{"compound": "monoclinic CuFeZr3", "space_group": "C2/m", "system": "(100) face, t_film = 15.7 Å", "method": "r²SCAN+rVV10", "density of states within about 0.2 eV of the Fermi energy [states/eV per atom]": 0.912}
{"compound": "B2NP", "space_group": "R3m", "system": "(11-20) surface, 5.8 Å film", "method": "DFT (PBEsol)", "specific surface energy [J/m²]": -0.2}
{"compound": "monoclinic Mo4SSeTe6", "space_group": "Cm", "system": "v_Te^{×} center (site 5 of 6), periodic cell with 24 atoms", "method": "r²SCAN+rVV10", "average outward displacement of the defect's nearest neighbors [Å]": -0.090, "largest displacement magnitude among host-lattice atoms [Å]": 0.134}
{"compound": "orthorhombic AgRbO2", "space_group": "Cmcm", "system": "(100) face, t_film = 11.6 Å", "method": "hybrid DFT (HSE06)", "average nearest-neighbor distance [Å]": 2.175, "height difference between the highest and lowest nuclei in the film [Å]": 9.364, "min. internuclear distance [Å]": 1.979}
{"compound": "Ti2Ta5", "space_group": "I4/mmm", "system": "neutral Ti vacancy, 35-atom cell", "method": "DFT (r2SCAN)", "remark": "doubtful: the cell's symmetry or starting geometry may have kept it from a lower structure", "average outward displacement of the defect's nearest neighbors [Å]": -0.101, "largest displacement magnitude among host-lattice atoms [Å]": 0.392}
{"compound": "tetragonal Mo2Ta3", "space_group": "I4/mmm", "method": "DFT (PBEsol)", "remark": "without LO-TO splitting", "highest-frequency Γ mode without LO–TO splitting [1/cm]": 234}
{"compound": "rhombohedral TaYN2", "space_group": "R-3m", "system": "(10-10) face, t_film = 5.6 Å", "method": "BLYP", "density of states within about 0.2 eV of the Fermi energy [states/eV per atom]": 0.551}
{"compound": "tetragonal Ni2PtRh", "space_group": "P4mm", "system": "(110) face, t_film = 5.7 Å", "method": "PBEsol+DMFT", "largest persistent d-electron local moment in the paramagnet [μB]": 0.451, "highest instantaneous on-site magnetic moment of the d electrons [μB]": 1.300, "quasiparticle mass enhancement": 1.798}
{"compound": "cubic perovskite FeBaO3", "method": "DFT (r2SCAN)", "remark": "doubtful", "spin polarization ratio near the Fermi energy [%]": 38.47}
{"compound": "orthorhombic IrB", "space_group": "Cmcm", "system": "(100) face, t_film = 10.1 Å", "method": "DFT-LDA", "density of states within about 0.2 eV of the Fermi energy [states/eV per atom]": 0.299}
{"compound": "rhombohedral Ag2SrLi2P2", "space_group": "R-3m", "system": "Sn_P center, sublattice concentration 1/8", "method": "DFT (PBEsol)", "density of states within about 0.4 eV of the Fermi energy [states/eV per atom]": 0.161}
{"compound": "rhombohedral AlGa4In3N8", "space_group": "R3m", "method": "DFT-LDA", "computed widest DOS gap near the Fermi level EF [eV]": 0.313, "computed ε(lowest unoccupied) − ε(highest occupied) [eV]": 0.313}
{"compound": "trigonal Zn3CdBe4Te8", "space_group": "P3m1", "system": "v_Be^{×} center (site 2 of 4), 48-site supercell, all Δμ = 0 relative to the elemental phases", "method": "r²SCAN+rVV10", "formation energy E_f [eV]": 2.2}
{"compound": "cubic Si", "space_group": "Ia-3", "system": "Ge_Si center, sublattice concentration 1/64", "method": "PET-OMAD-S (machine-learned potential)", "substitution energy [eV]": 0.2}
{"compound": "monoclinic TiWHf2O8", "space_group": "C2", "system": "v_O^{×} center (next to 2 Hf and 1 Ti), 36-site supercell, all Δμ = 0 relative to the elemental phases", "method": "r²SCAN+D3(BJ)", "remark": "doubtful: it includes the strain energy of another functional's geometry", "formation energy E_f [eV]": 6.6}
{"compound": "TaS2", "space_group": "R-3m", "system": "Ag substituting for Ta, 1 in 8", "method": "r²SCAN+rVV10", "substitution energy [eV]": 4.1}
{"compound": "cubic SnO2", "space_group": "Pa-3", "system": "Lu_Sn center, sublattice concentration 1/8", "method": "DFT (r2SCAN)", "substitution energy [eV]": -3.1}
{"compound": "cubic GaPdBa", "space_group": "P2_13", "system": "(110) face, t_film = 9.6 Å", "method": "SevenNet-0 (machine-learned potential)", "specific surface energy [J/m²]": 0.4}
{"compound": "tetragonal TiZrN2", "space_group": "I4_1/amd", "system": "v_N^{×} center, periodic cell with 32 atoms", "method": "HSE03", "density of states within about 0.4 eV of the Fermi energy [states/eV per atom]": 0.360}
{"compound": "tetragonal Nb3Si2", "space_group": "P4/mbm", "system": "Sb_Si center, sublattice concentration 1/12", "method": "DFT-LDA", "density of states within about 0.4 eV of the Fermi energy [states/eV per atom]": 0.624}
{"compound": "Ta4WMo", "space_group": "P4/mmm", "method": "DFT (PBEsol)", "c33 [GPa]": 340.0, "c44 [GPa]": 46.90, "Poisson's ratio (Voigt–Reuss–Hill average)": 0.381, "isotropic aggregate VP [km s⁻¹]": 4.358, "S-wave velocity of the polycrystalline material [km s⁻¹]": 1.911, "Debye temperature derived from elastic moduli [K]": 250.6}
{"compound": "trigonal TeAsCl", "space_group": "P3m1", "system": "2D slab, 3 layers thick", "method": "r²SCAN+D3(BJ)", "remark": "doubtful", "work function Φ [eV]": 3.3}
{"compound": "NbPtPd4", "space_group": "Cmmm", "system": "neutral Pt-on-Nb antisite, 36-atom cell, from the pure elements", "method": "hybrid DFT (HSE06)", "remark": "doubtful: it includes the strain energy of another functional's geometry", "formation energy E_f [eV]": 1.9}
{"compound": "Fr2WF6", "space_group": "Fm-3m", "method": "DFT (PBEsol)", "remark": "doubtful: the average over energy may be far from the value at the Fermi level itself, and can even change the other way", "density of states within about 0.4 eV of the Fermi energy [states/eV per atom]": 0.934}